1. Y5P4S [I4/m]: r²SCAN Re εr at 633 nm wavelength 9.7, imaginary part of the relative permittivity at 633 nm 6.1
2. orthorhombic IrRu5Ti6 [Immm]: r²SCAN Re εr at 633 nm wavelength 22, imaginary part of the relative permittivity at 633 nm 37
3. tetragonal Fe4Rh [I4/m]: r²SCAN Re εr at 633 nm wavelength -2.8, imaginary part of the relative permittivity at 633 nm 23
4. LaTe2S [Cmcm]: r2SCAN+rVV10 Re εr at 633 nm wavelength -4.4, imaginary part of the relative permittivity at 633 nm 4.1